First-principles data

Within r2SCAN, tetragonal SmNi2Ge2 (103) in I4/mmm (spin-unpolarized) is found to have a WF of 4.12 eV. tetragonal Hf4PdAg (103) in P4/mmm was studied in r2SCAN, where its WF equals 4.03 eV.